Calculated properties

Within r²SCAN, Ru substituting for Co at the coincidence interface between O-terminated α-quartz SiO2(0001) and B20 CoSi(001) (substitutional on Co (3.1 Å from the interface plane, one solute per 1.54 nm²), 8:7 commensurate cells, misorientation 0°, SiO2 strains 2.9% and 1.8%) (remark: not checked against measurements; an idealized interface, with no sites tried inside the SiO2; the partner has distorted; r2SCAN probably overstates its magnetism; the host has moments that may be an artifact; the interface was relaxed in a higher electronic state) is found to have a segregation energy from substitutional solution in the CoSi bulk (negative when the solute is bound) of -0.26 eV. Within ωB97M-V/SMD//B3LYP-D4, the reaction SiF3-OTi(OH)3 + H2O (aqueous Si–O cleavage, Ti silicate cluster model) (pure water, 3 explicit water molecules added, via the associative pathway) (remark: this method missed its lab check; the change with temperature is unreliable; the vibrations don't confirm a saddle; the metal has fewer neighbors than in many solids, so may react far more easily than its film; the metal may hold too few waters; forms with a further bridge, which can be much lower, were left out) is found to have a Gibbs free energy of activation ΔG‡ at 80 °C for the greatest climb from the reactants or any previously reached minimum of 50.3 kJ/mol, a log10 of the reaction rate per bond in 1/s from the Eyring equation for pure water at 80 °C of 5.4, a Gibbs free energy of activation ΔG‡ at 160 °C for the greatest climb from the reactants or any previously reached minimum of 63.3 kJ/mol and a log10 of the reaction rate per bond in 1/s from the Eyring equation for pure water at 160 °C of 5.3. Within B3LYP-D4/C-PCM, the second activated complex formed as H3PO4 splits the silicon–oxygen bond of Si(OH)2F-OSi(OH)3 (a cluster mimicking SiO2) in aqueous solution (6 further explicit waters, etchant at 1 mol/L, associative path; at this point: H transfer) is found to have a Si–O_LG distance (LG: leaving group) of 1.853 Å and an imaginary frequency magnitude of 373 1/cm. the third transition state in the aqueous oxidation of the Si-H bond of SiF3-H by ClO⁻ (3 further explicit waters, etchant at 1 mol/L, multistep oxidation; at this point: H-O forms, Si-H breaks and O-Cl breaks) was studied in B3LYP-D4/C-PCM, where its Si–H_LG distance (LG: leaving group) equals 1.578 Å and its imaginary frequency magnitude equals 581 1/cm. Zr on Al's site in GaAlSb2 (space group P-4m2) (an ordered alloy, with the pure elements as reservoirs) was studied in rev-vdW-DF2 with HSE06 band edges (remark: not checked against measurements), where its formation energy (E_F = E_g/2) equals 1.38 eV and its preferred defect charge q with the electron chemical potential at mid-gap equals 1 e. Within PBEsol, the Ca5Zr4O13 member of the Ruddlesden-Popper homologous series (clamped (fixed-strain) response of stress-free Cmc2_1, a ≤ b on the ideal Ruddlesden-Popper axes, one domain, 0 K) (remark: not checked against measurements) is found to have a relative permittivity ε_r in the c direction from the D–E chord between ±1 MV/cm of 30.7, a ΔP_c at 1 MV/cm of 2.63 μC/cm2 and a W_st (1 MV/cm, E ∥ c) of 1.31 J/cm³. Mg on Zn's site next to a vacancy of Zn in InGaZnO4 (space group P2/m) (with its cations ordered, net spin 1 μB at charge -1 and 0 μB at charge -2) was studied in r²SCAN (remark: one charge is never the lowest (negative U); this method missed its lab check), where its (2-/-) thermodynamic transition level above the valence band edge equals 0.42 eV and its (2-/-) thermodynamic transition level below the conduction band edge equals 1.37 eV. a ferroelectric Pca2_1 Hf0.5Zr0.5O2(001) film sandwiched between Mo(110) electrodes under short-circuit conditions (abrupt-interface single-domain slab with 8 cation planes, ordered cation arrangement, +2% equibiaxial strain, film lattice imposed in plane on bcc Mo, zero of polarization at cubic fluorite) was studied in RPBE on r2SCAN+rVV10 geometries (remark: the same calculation in HSE06 missed its lab check), where its n-type Schottky barrier with polarisation pointing towards the interface equals 1.43 eV. Within r2SCAN+rVV10, a C atom (in C9H24N3Zr; bonded to 2 H, N, C and Zr) of reacted Zr(NEtMe)4 (split into C9H24N3Zr (on Mo and O) and C3H8N (on Mo)) on Mo(110)-(2×1) with 0.5 ML of O in threefold hollow sites (surface coverage 0.55 nm⁻²) (remark: other products may be lower) is found to have a shortest C–H bond length of 1.09 Å, a distance from C to its farthest bonded H neighbor of 1.13 Å, a C–N bond length of 1.48 Å, an interatomic distance between bonded C atoms of 1.52 Å, a C–Zr bond length of 2.55 Å and a height relative to the topmost heavy atom of the surface before adsorption of 2.0 Å. Within r²SCAN, a Zn atom (bonded to 4 O; 2.60 Å from the defect) at interstitial H (charge -1; as a hydroxyl; nearest metals Ga at 2.3 Å, Zn at 2.4 Å, Zn at 2.6 Å, Zn at 2.7 Å and Zn at 3.0 Å) in amorphous gallium-zinc oxide (1:2 Ga:Zn) (remark: not checked against measurements; a learned potential made the glass; metals trap two of the electrons, and in HSE06 such forms are almost never as stable as charge +1; includes a lasting rearrangement of the glass; without the cell's charged background, about 0.2 eV higher per unit of positive charge; with the core hole its sign may differ) is found to have an initial-state Zn 1s core-level binding energy shift relative to the Zn average in the defect-free film of 0.17 eV and a defect-induced initial-state shift in the Zn 1s binding energy of the same atom of 0.29 eV. An Al atom (bonded to 5 O at 1.84 to 1.93 Å; 4.0 Å from the defect's centre; 5.0 Å into the amorphous Al2O3 from the other interface) at interstitial H (charge +1; 4.9 Å into the amorphous Al2O3 from the interface) in a stack of amorphous HfO2 on amorphous Al2O3 was studied in r2SCAN ΔSCF on HSE06 geometries (remark: atoms' shifts narrowly missed their lab check; one small model of the interface; the frozen core made Al's shifts 12% off in test molecules), where its ΔE_B(Al 2p) referenced to the average line position inside the a-Al2O3 layer without the defect equals 0.56 eV. Within PBEsol ΔSCF on r2SCAN+rVV10 geometries, a C atom (bonded to H, 2 C and Ru; C-C 1.50 Å, C-Ru 2.16 Å) of intact adsorbed RuCp2 on uncovered (111) face of iridium (surface coverage 0.98 nm⁻²) (remark: its lab check passed, but had no case like this; partly dissociated, with a bond stretched by over 18%; at best metastable, as a reacted form is lower) is found to have a C 1s core-level binding energy (CLBE, Fermi-level reference, aligned to one measured peak) of 283.71 eV. gaseous Mo(allyl)(CO)2 (name: (allyl)dicarbonylmolybdenum) was studied in binary-encounter-Bethe (BEB) theory on G0W0 levels//ωB97X-D3(BJ) (remark: not checked against measurements; a ground state's spin is unsure), where its total electron impact ionisation cross-section at 8 eV equals 0.249 Å², its total electron impact ionisation cross-section at 10 eV equals 1.37 Å², its total electron impact ionisation cross-section at 12 eV equals 2.66 Å², its total electron impact ionisation cross-section at 15 eV equals 4.77 Å², its total electron impact ionisation cross-section at 20 eV equals 9.20 Å² and its total electron impact ionisation cross-section at 30 eV equals 15.4 Å². Within r²SCAN, antimony on the nitrogen site in 2H-AlN (total magnetic moment 1 μB for q = +5 and 0 μB for q = +4, metastable configuration at q = +4) (remark: one charge is never the lowest (negative U); the spin is unsure; an unsure charge correction; one vibration describes it poorly; such barriers missed their lab check, and real ones can be far lower) is found to have a classical hole capture barrier at charge +4 from the configuration coordinate diagram of 0.24 eV and a Marcus-theory energy barrier to hole capture, initial charge +4 of 0.16 eV. the aqueous cleavage of the Sc-N bond of Sc(OH)F(H2O)-NHSc(OH)2(H2O) (a cluster model of ScN) by HF2⁻ (3 further explicit waters, etchant at 1 mol/L, a path on which the metal first binds the new group) was studied in ωB97M-V/SMD//B3LYP-D4 (remark: this method missed its lab check; includes the metal's uptake of water; the metal may hold too few waters; forms with a further bridge, which can be much lower, were left out), where its Gibbs free energy of the reactant complex relative to the separated reactants at 25 °C equals -86.6 kJ/mol, its ΔG_TS1 relative to the sum of the isolated reactants (Sc–F bond making, T = 25 °C) equals -56.1 kJ/mol, its relative Gibbs energy of intermediate 1 (bond intact, new group other than H2O on the metal center, 25 °C, separated reactants = 0) equals -116.7 kJ/mol, its Gibbs energy of the Sc–F bond-forming transition state (TS2) at 25 °C measured from the reactants at infinite separation equals -87.2 kJ/mol, its free energy of intermediate 2, with the bond unbroken and a new non-aqua ligand on the metal centre, relative to the isolated reactants at 25 °C equals -143.9 kJ/mol and its ΔG‡ for Sc-N cleavage with H transfer via TS3 measured from the separated reactants at 25 °C equals -95.3 kJ/mol. Within PBEsol, the band of the Si-O stretch of OH bonded to Si (mixed with the motion of the slab's own bonds; the higher in wavenumber of 2 such; 2 modes per cell) at the reacting site before the step O-HfCl3* + glycol → O-HfCl2(OCH2CH2OH)* + HCl (earlier: HfCl4 binds at O-H and loses Cl as HCl) on OH-terminated α-cristobalite SiO2(101) with 4.9 single Si-OH groups per nm² (in-plane cell area of 1.6 nm²) (remark: such values missed their lab check in r2SCAN+rVV10) is found to have an intensity-weighted mean harmonic frequency of 966 1/cm. Within rev-vdW-DF2, the reaction Al(CH3CH(CH2)CH3)I2* → AlI2* + CH3CH(CH2)CH3* on Al/Cu-terminated η2-CuAl(001) (axes b < c < a) (remark: this method missed its lab check) is found to have an energy barrier for the surface reaction from the adsorbed initial state of 0.60 eV and a saddle-point energy with respect to the gaseous reactant of -1.88 eV. A surface Cu atom (bonded to 9 Cu, and to Cl and Mo of the adsorbate; 0.2 Å above the adsorbate-free surface's top heavy atom; one of 2 alike) beside the adsorbed product of the step MoCl4* → MoCl3* + Cl* (earlier: MoCl5 dissociates at its bond to Cl) on uncovered (111) face of copper (surface coverage 1.14 nm⁻²) was studied in PBEsol ΔSCF on r2SCAN+rVV10 geometries (remark: its lab check passed, but had no case like this; the product may have lower forms), where its Cu 2p3/2 core-level binding energy (CLBE, Fermi-level reference, aligned to one measured peak) equals 932.58 eV and its ΔBE(Cu 2p3/2) vs. the substrate peak equals -0.23 eV. Within harmonic transition-state theory on r2SCAN+rVV10//rev-vdW-DF2, the reaction SiH2I2* → SiHI2* + H* on Si-terminated Mo3Si(110) precovered with 3.0 CO per nm² (1.35 nm² cell) (remark: the same calculation in rev-vdW-DF2 missed its lab check on clean surfaces' barriers; it may split as it lands) is found to have a log10(k_f/s⁻¹) at 200 °C of 11.9, a log10(k_f/s⁻¹) at 300 °C of 12.2 and a log10(k_f/s⁻¹) at 400 °C of 12.4. Technetium on the gallium site in β-Ga2O3 (charge +3, spin 1/2, on the Ga site with 4 O at a mean 1.84 Å, about Cs symmetry, nucleus: Ga with 6 O at 1.90 to 2.23 Å, 3.55 Å from the atom with the most spin, mean of 2 alike) was studied in PBEsol on HSE06 geometries (remark: the isotropic part lacks core polarization), where its Fermi contact term for ⁶⁹Ga equals 42.2 MHz and its ⁶⁹Ga anisotropic hyperfine parameter b (A∥ = a + 2b) equals 2.67 MHz. Within optB86b-vdW on r2SCAN geometries, Re migration by the interstitial mechanism in WSi2 (space group I4/mmm) (remark: not checked against measurements) is found to have an E_m in the (001) plane of 1.33 eV and a 3D migration barrier of 1.93 eV. Within binary-encounter-Bethe (BEB) theory on G0W0 levels//ωB97X-D3(BJ), gaseous AlCl2(OMe) (name: dichloro(methoxo)aluminium) (remark: not checked against measurements) is found to have a total electron impact ionisation cross-section at 12 eV of 0.0582 Å², a total electron impact ionisation cross-section at 15 eV of 1.49 Å², a total electron impact ionisation cross-section at 20 eV of 4.75 Å², a total electron impact ionisation cross-section at 30 eV of 9.30 Å², a total electron impact ionisation cross-section at 50 eV of 13.0 Å² and a total electron impact ionisation cross-section at 70 eV of 13.7 Å². Te on O's site in wurtzite ZnO (space group P63mc) (charge +1, spin 1/2, about C1 symmetry) was studied in DD-PBE0 on HSE06 geometries, where its total oxygen spin population equals 0.34 electrons, its total tellurium spin population equals 0.52 electrons and its total zinc spin population equals 0.14 electrons. The band of the antisymmetric As-H stretch of AsH2 bonded to Ge (one mode per cell) at the reacting site after the step AsH3(g) → AsH2* + H* (at the two atoms of one dimer (bare Ge and bare Ge)) on clean (2 × 1) Ge(001) surface (in-plane cell area of 2.6 nm²) was studied in rev-vdW-DF2 (remark: the product may have lower forms), where its d_avg of the bonds involved in the stretching mode equals 1.541 Å.